Simulation summary

r2SCAN+U run on Li2CrO3 (Immm) finished: volumetric mass density = 3.91 g/cm³, decomposition energy (negative if stable) = 61 meV atom⁻¹, N(EF) = 0.27 per eV per atom
r2SCAN run on ReOs8Ir (R3m) finished: volumetric mass density = 22.38 g/cm³, cohesive energy per atom = 7.97 eV/atom, N(EF) = 0.63 per eV per atom
r2SCAN+U run on SrCaVO4 (P4/nmm) finished: volumetric mass density = 4.53 g/cm³, decomposition energy (negative if stable) = 32 meV atom⁻¹
r2SCAN run on Fe2NiSi (F-43m) finished: volumetric mass density = 7.41 g/cm³, cohesive energy per atom = 4.97 eV/atom, N(EF) = 0.43 per eV per atom
r2SCAN run on Si3O4BrCl3 (C2) finished: volumetric mass density = 1.86 g/cm³, decomposition energy (negative if stable) = 12 meV atom⁻¹, cohesive energy per atom = 5.01 eV/atom
PBE run on LiGe (I4_1/a) finished: volumetric mass density = 3.78 g/cm³, decomposition energy (negative if stable) = -30 meV atom⁻¹, cohesive energy per atom = 2.96 eV/atom, N(EF) = 0.12 per eV per atom [measured: density = 3.75 g/cm³]
r2SCAN run on Ag2HgGeTe4 (I-42m) finished: volumetric mass density = 6.42 g/cm³, decomposition energy (negative if stable) = -9 meV atom⁻¹, cohesive energy per atom = 2.52 eV/atom, N(EF) = 0.014 per eV per atom
r2SCAN+U+rVV10 run on manganese dichloride (P4_2/mnm) finished: volumetric mass density = 3.11 g/cm³, decomposition energy (negative if stable) = 11 meV atom⁻¹ [measured: MnCl2 (scacchite, R-3m): density = 2.977 g/cm³ (298 K, specific gravity)]
PBE run on TiNi2ZnSb2 (I-42d) finished: volumetric mass density = 7.46 g/cm³, decomposition energy (negative if stable) = -67 meV atom⁻¹, cohesive energy per atom = 3.97 eV/atom, N(EF) = 0.02 per eV per atom
PBE run on SrSi(BO3)2 (R-3) finished: volumetric mass density = 3.70 g/cm³, decomposition energy (negative if stable) = 90 meV atom⁻¹, cohesive energy per atom = 6.40 eV/atom
r2SCAN run on LiLa2Ni2N3 (Immm) finished: volumetric mass density = 5.54 g/cm³, cohesive energy per atom = 4.96 eV/atom, N(EF) = 0.086 per eV per atom
r2SCAN run on K2Sr(O2)2 (P6_3/mmc) finished: volumetric mass density = 3.43 g/cm³, decomposition energy (negative if stable) = 183 meV atom⁻¹, cohesive energy per atom = 3.53 eV/atom